Simulation summary

According to r2SCAN+D3(BJ), Bi substituting for Sn in TiSnNbS6 in Cm (25% Bi) has a density of states within about 0.4 eV of the Fermi energy of 0.303 states/eV per atom.

At the hybrid DFT (HSE06) level, a Ca-for-Pd substitution (site 2 of 2) in TiAl3-type TaPd3 (1 in 27) shows a density of states within about 0.4 eV of the Fermi energy of 0.324 states/eV per atom.

According to DFT (r2SCAN), a Cs-for-Ra substitution in RaAs3 in C2/m, monoclinic (1 in 8) has a density of states within about 0.4 eV of the Fermi energy of 0.122 states/eV per atom.

At the hybrid DFT (HSE06) level, a neutral Nb vacancy (site 1 of 2) in Ti2TaNbC2 in P3m1 (48-atom cell) shows a density of states within about 0.4 eV of the Fermi energy of 0.539 states/eV per atom.

At the optB86b-vdW level, P substituting for Se in Rh3Bi2Se2 in C2/m (12.5% P) shows a density of states within about 0.4 eV of the Fermi energy of 0.502 states/eV per atom.

At the SCAN level, MgIrP in P-62m, hexagonal shows a density of states within about 0.4 eV of the Fermi energy of 0.224 states/eV per atom.

According to HSE03, Tl substituting for In in La3In4Ge in I4/mcm (1 in 16) (remark: doubtful: the cells may differ in a second way, such as a distortion that only some of them made, so their differences needn't come from the stated change) has a density of states within about 0.4 eV of the Fermi energy of 0.518 states/eV per atom.

According to DFT-PBEsol, Al substituting for Ga (10-fold site) in Mg6Ga5N in R-3c (1 in 10) has a density of states within about 0.4 eV of the Fermi energy of 0.283 states/eV per atom.